Simulation summary

formula & symmetry & theory & resistivity times mean free path, ρλ (in the basal plane) [10⁻¹⁶ Ω m²] & resistivity times mean free path, ρλ (along c) [10⁻¹⁶ Ω m²] & Poisson's ratio (Hill average) & longitudinal speed of sound in a polycrystal [km/s] & transverse speed of sound in a polycrystal [km/s] & elastic Debye temperature [K] \\
\hline
LaHfPt2Ge2 & P-3m1 & DFT-PBEsol & 23.85 & 14.94 & 0.317 & 4.107 & 2.126 & 263.3 \\